Calculated properties

LDA on r2SCAN+rVV10 geometries gives a free-standing (100) film of 6 cation layers cut from polar orthorhombic (Pca21) ZrO2 (polar axis c, 1×2 cell, bare, doped with 1 Sr for Zr and 1 O vacancy per 51 Å² cell, dopants in the middle layers) (remark: not checked against measurements; the doped film is only metastable) a solution energy (taking up rock-salt SrO and giving off monoclinic ZrO2) of 1.007 eV per Sr and a magnitude of the change on doping in the vacuum-level step of 0.46 eV.
LDA on r2SCAN+rVV10 geometries gives a free-standing Hf₀.₅Zr₀.₅O₂ slab (parent phase: tetragonal P42/nmc, orientation: (101), cation layers: 6) (indexed on a 3.6 × 3.6 × 5.2 Å cell, Hf and Zr in alternate planes, bare, doped with 1 Sr for Hf and 1 O vacancy per 45 Å² cell, dopants in the outermost cation layer) (remark: not checked against measurements; the doped film is only metastable) a solution energy (taking up rock-salt SrO and giving off monoclinic HfO2) of -1.885 eV per Sr and a change on doping in the vacuum-level step (face near the dopants minus far face) of -0.32 eV.